Simulation summary

| crystal | symmetry | method | result |
|---|---|---|---|
| Ga3O3(PO4) | R3m | DFT-r2SCAN | bulk modulus K 174 GPa |
| Mg2TeSe | R-3m | DFT-r2SCAN | average volume per atom 23 Å³/atom |